DFT results

compound  case  theory  remark  change in adsorbate binding energy from the clean surface (positive = weakened, negative = strengthened) [eV]
CH$_{3}$O* on p-cymene-precovered Ru(10$\bar{1}$5) (0.6 cymene/nm²)  1.69 nm² cell, cymene: p-cymene  RPBE//rev-vdW-DF2  the same calculation in rev-vdW-DF2 missed its lab check on clean surfaces; the search may have missed a lower arrangement of the layer; the clean surface's cell may differ in width  0.06